Simulation summary

Crystal  Space group  Case  Method  Energy cost of the most favourable interchange of two atoms of different species [eV]
Co2PdPt3  No. 123  -  r2SCAN meta-GGA  0.24
Ag2CdSnSeS3  No. 7  elements: metals  HSE06 hybrid DFT  0.26
GeSb4Se4  No. 164  -  r2SCAN meta-GGA  0.00
mu-Nb6Co7  R-3m  -  r2SCAN meta-GGA  0.58